First-principles data

ZrO2 (P42/nmc), tetragonal structure, in tension along [100], other stresses relaxed
functional: r²SCAN
volume change at 1% tensile strain: 0.3 %

NiAl (Pm-3m), pulled along [100] under a steady isostatic pressure of 8 GPa, otherwise free to deform, stress and strain zeroed after pressurization
functional: r²SCAN
remark: past the first instability in r2SCAN
volume change at 37.5% tensile strain: 9.6 %